Q: What does r²SCAN+rVV10 give for the (010) surface plane of PtPdSi₂ in P2₁/m, #11 (3.6 Å film)?
A: The calculated band gap is 0.00 eV.

Q: What does HSE06 give for the (112̄0) surface plane of YSc₂Pd₄Zn in R3̄m, #166 (4.6 Å film)?
A: The calculated band gap is 0.00 eV.

Task: estimate the LDA result for a free-standing 2D crystal of ZrCl in P3̄m1, #164 (2 layers).
Answer: calculated band gap 0.00 eV

Q: What does HISS give for FrLi₂As in Pmmn, #59?
A: The calculated band gap is 1.17 eV.

Q: What does HSE12s give for the (112̄0) surface plane of Co₂Pd₂Ni in R3m, #160 (7.8 Å film)?
A: The calculated band gap is 0.00 eV.

Q: What does HSE06 give for the (110) surface of Nb2MoNi in P4/mmm (9.1 Å film)?
A: The calculated band gap is 0.00 eV.

Q: What does HSEsol give for the (001) surface plane of ScPtIn₂ in Cmcm, #63 (15.1 Å film)?
A: The calculated band gap is 0.00 eV.

Task: estimate the HISS result for Ir₂Cu₃ in R3̄m, #166.
Answer: calculated band gap 0.00 eV

Q: What does HSEsol give for GdSI in Pmmn, #59?
A: The calculated band gap is 3.10 eV.

Task: estimate the rev-vdW-DF2 result for CaBi₂O₄ in R3̄m, #166.
Answer: calculated band gap 2.36 eV

Task: estimate the r2SCAN result for ZrNiGe in P6₃mc, #186.
Answer: calculated band gap 0.00 eV

Q: What does HSE06 give for the (112̄0) surface plane of BaPdAs in P6̄m2, #187 (4.3 Å film)?
A: The calculated band gap is 0.00 eV.